[r2SCAN] Ta2NbVO10 (space group Pm): cell parameter along the b axis = 3.722 Å, c-axis lattice parameter = 7.196 Å, lattice parameter β (conventional cell) = 92.59 degrees, mean bond length at the Nb site for 6-fold coordination = 2.010 Å
[PBE] Pb6SeS5 (space group C2/m), Bi incorporated on the Pb sublattice (Bi_Pb) (site 1 of 2), 16.7% Bi: cell parameter along the b axis = 12.62 Å, ⟨dNN⟩ (dopant site, 6-fold coordination) = 2.922 Å, per-atom volume change ΔV/V0 = -0.536 %
[PBEsol] Hf2Te2HF3 (space group Fmmm) (remark: doubtful): cell parameter along the b axis = 8.195 Å
[PBE] Na2Pt (space group Cmcm), under +1.5% of biaxial strain in the (10-10) plane (remark: doubtful): cell parameter along the b axis = 8.525 Å
[rev-vdW-DF2] SnPtS2Te2 (space group P2/m): cell parameter along the b axis = 3.946 Å, c-axis lattice parameter = 6.682 Å, lattice parameter β (conventional cell) = 95.36 degrees
[PBEsol] MoTe2, sheet: cell parameter along the b axis = 6.301 Å, mean NN distance = 2.725 Å, geometric thickness (center to center of the outermost atoms) = 4.142 Å, mean bond length at the Mo site for 8-fold coordination = 2.774 Å
[PBEsol] ordered PdSeTe0.5S0.5 (space group P2_1) (remark: doubtful): cell parameter along the b axis = 8.317 Å
[LDA] ordered Sn0.5Ge0.5Te (space group Cm): cell parameter along the b axis = 4.275 Å, c-axis lattice parameter = 7.435 Å, mass density = 6.646 g/cm^3, mean NN distance = 2.890 Å, lattice parameter β (conventional cell) = 109.5 degrees, smallest interatomic separation = 2.825 Å
[r2SCAN+D3(BJ)] AgNO2 (space group Imm2), Hg substituting for Ag, 1 in 8 (remark: doubtful: two programs disagree under rev-vdW-DF2): cell parameter along the b axis = 6.392 Å
[PBEsol] AlRhCo2 (space group Pmmm), Ag incorporated on the Rh sublattice (Ag_Rh), 25% Ag (remark: doubtful): cell parameter along the b axis = 3.570 Å
[rev-vdW-DF2] ordered MoSe0.5Te1.5 (space group Pmm2), Sb incorporated on the Te sublattice (Sb_Te) (site 1 of 3), 1 in 12 (remark: doubtful): cell parameter along the b axis = 13.81 Å
[rev-vdW-DF2] Se5S (space group P1), Sb substituting for Se (site 2 of 5), 6.67% Sb: cell parameter along the b axis = 6.410 Å, c-axis lattice parameter = 6.606 Å, ⟨dNN⟩ (dopant site, 2-fold coordination) = 2.688 Å, per-atom volume change ΔV/V0 = -0.273 %